Simulation summary

* LuInSn2 [P4/nmm]: optB86b-vdW calculated band gap 0.00 eV
* CsPbBr3 [P4/mbm]: DFT-HSE06 calculated band gap 2.60 eV
* rock-salt ZnS [Fm-3m], ε_biax = -1.6% in the (001) plane: DFT-HSE06 (remark: doubtful) calculated band gap 0.58 eV [expt.: unstrained ZnS (β, F-43m): band gap = 3.6 eV (0 K)]
* monoclinic tetrathiafulvalene (C6H4S4), pressurized to 0.5 GPa: CAM-B3LYP calculated band gap 5.09 eV